DFT results

r²SCAN+rVV10 predicts that RuCp2 adsorbed on AlN(0001), with OH on three in four of the top Al atoms and H2O on the rest (molecular adsorption, coverage 1.00 nm⁻²) (remark: the slab has an unscreened polarization field; the surface is metastable, as it has a lower form; a bond of the surface opens) has a shortest nonbonded H···O distance between adsorbate H and surface O of 2.31 Å.